DFT results

Compound  Symmetry  Functional  Modulus of rigidity (G) [GPa]  Modulus of elasticity [GPa]
Cs2AgNbTe4  P-1  r²SCAN+rVV10  8  21